Computed values

According to BEEF-vdW + harmonic transition-state theory on rescaled rev-vdW-DF2 geometries and vibrations, outward N diffusion at Rh(100) (the most weakly bound atom of an adsorbed layer of 5.2 N atoms/nm² (3 per cell), with the others left on the surface, from its most stable site up to 2.15 Å deep to that on the surface) (remark: not checked against measurements) has a log10 k (k in s⁻¹) at 200 °C of 11.8, a log10 k (k in s⁻¹) at 300 °C of 12.0 and a log10 k (k in s⁻¹) at 400 °C of 12.2.

According to r²SCAN, a near-interface O vacancy with added NH, for a-HfO2 on a-InGaZn4O7 (0.6 Å into the amorphous InGaZn4O7 from interface 1) (remark: one site in one model; a nearby site is lower; a lower state of another sort isn't counted; includes a wider rearrangement of the stack; a lower structure may be missing; the passivant doesn't stay bonded at the defect; an unsure charge correction; its depth differs with its charge; not checked against measurements) has a NH binding energy Eb (free-radical reference, EF at the a-InGaZn4O7 VBM, positive = bound) of 6.74 eV and a NH binding energy Eb (vs. free radical, positive = bound, EF at a-InGaZn4O7 midgap) of 4.10 eV.

According to HSE06, a F_O center in cubic lanthanum oxide in Ia-3, cubic (remark: this charge state isn't settled) has a F–La nearest-neighbour bond length for charge -1 of 2.48 angstrom and a distance of the F atom from the lattice site, charge -1 of 0.15 angstrom.

According to r²SCAN, La_Hf–V_O in baddeleyite-type hafnium oxide (in its lowest form at each charge) (remark: not checked against measurements) has a relaxation volume in charge state 0 of 7.8 Å^3.